DFT results

Compound	System	Theory	Remark	log10 of the defect diffusivity in cm²/s, charge +1, 100 °C	log10 of the defect diffusivity in cm²/s, charge +1, 200 °C	log10 of the defect diffusivity in cm²/s, charge +1, 300 °C	log10 of the defect diffusivity in cm²/s, charge +1, 400 °C
amorphous indium gallium magnesium oxide (In:Ga:Mg = 1:1:1 in atomic ratio) with interstitial hydrogen	realization no. 6 of the 154-atom cell	r2SCAN + transition-state theory	a learned potential made the glass; the activation energy is too high, to judge by measurements on In-Ga-Zn oxides	-18.2	-14.6	-12.3	-10.6